Simulation summary

Formula	Case	Method	Remark	Change in zero-point energy on sublimation [kJ/mol]
solid Ru(C20H28) (C20H28 has SMILES CC(C)(C)C([c-]1cccc1)C([c-]1cccc1)C(C)(C)C)	molecular crystal, space group P21212, 2 formula units per primitive cell, an ordered model of a disordered crystal	rev-vdW-DF2	this method missed its lab check on differences between like compounds	-2.1
sublimation 1/2 In2(C5H9O2)2(C4H9)4(s) → InC13H27O2(g) (C5H9O2 has SMILES [O-]CC1CCCO1, C4H9 has SMILES [CH2-]C(C)C)	hypothetical molecular crystal built by substitution in the Al analogue's structure, P-1, 1 f.u. in the primitive cell	rev-vdW-DF2	this method missed its lab check on differences between like compounds	-3.8